Sc$_3$Ti$_2$N$_4$ [C2/m] | DFT (r2SCAN) | surface energy of the lowest termination of the easiest face at the N-rich limit 1.47 J/m² | work function of the lowest termination of the easiest face at the N-rich limit 2.86 eV
Zr$_2$N [P4$_2$/mnm] | DFT (r2SCAN) | surface energy of the lowest termination of the easiest face at the N-rich limit 2.00 J/m²
YHf$_4$N$_4$ [I4/m] | DFT (r2SCAN) | surface energy of the lowest termination of the easiest face at the N-rich limit 1.50 J/m² | work function of the lowest termination of the easiest face at the N-rich limit 2.85 eV
Y3Zr2N4 [P-3m1] | DFT (r2SCAN) | surface energy of the lowest termination of the easiest face at the N-rich limit 1.15 J/m² | work function of the lowest termination of the easiest face at the N-rich limit 3.54 eV
ZnHf$_3$N$_2$ [P6$_3$/mmc] | DFT (r2SCAN) | surface energy of the lowest termination of the easiest face at the N-rich limit 1.67 J/m² | work function of the lowest termination of the easiest face at the N-rich limit 3.29 eV
Y$_3$ZrN$_4$ [C2/m], rich: N | DFT (r2SCAN) | surface energy of the lowest termination of the easiest face at the N-rich limit 1.23 J/m² | work function of the lowest termination of the easiest face at the N-rich limit 1.79 eV
Zr$_5$BN$_4$ [I4/m] | DFT (r2SCAN) | surface energy of the lowest termination of the easiest face at the N-rich limit 1.57 J/m²
Ti$_2$GeN [P6$_3$/mmc] | DFT (r2SCAN) | surface energy of the lowest termination of the easiest face at the N-rich limit 1.47 J/m² | work function of the lowest termination of the easiest face at the N-rich limit 3.57 eV
ε-Hf$_3$N$_2$ | DFT (r2SCAN) | surface energy of the lowest termination of the easiest face at the N-rich limit 1.81 J/m² | work function of the lowest termination of the easiest face at the N-rich limit 3.27 eV
Hf$_2$TaN$_4$ [Fd-3m] | DFT (r2SCAN) | surface energy of the lowest termination of the easiest face at the N-rich limit 1.19 J/m²
ε-TaN [P-62m] | DFT (r2SCAN) | surface energy of the lowest termination of the easiest face at the N-rich limit 2.29 J/m² | work function of the lowest termination of the easiest face at the N-rich limit 4.76 eV
ZnZr$_4$N$_3$ [P6$_3$/mmc] | DFT (r2SCAN) | surface energy of the lowest termination of the easiest face at the N-rich limit 1.57 J/m² | work function of the lowest termination of the easiest face at the N-rich limit 4.05 eV
Ti$_2$CN [R-3m] | DFT (r2SCAN) | surface energy of the lowest termination of the easiest face at the N-rich limit 1.57 J/m² | work function of the lowest termination of the easiest face at the N-rich limit 3.41 eV
MgZr4N5 [C2/m], rich: N | DFT (r2SCAN) | surface energy of the lowest termination of the easiest face at the N-rich limit 1.48 J/m²
HfTi$_4$N$_4$ [C2/m], rich: N | DFT (r2SCAN) | surface energy of the lowest termination of the easiest face at the N-rich limit 1.75 J/m² | work function of the lowest termination of the easiest face at the N-rich limit 3.05 eV
inverse perovskite Ti$_3$AlN | DFT (r2SCAN) | surface energy of the lowest termination of the easiest face at the N-rich limit 1.74 J/m² | work function of the lowest termination of the easiest face at the N-rich limit 4.04 eV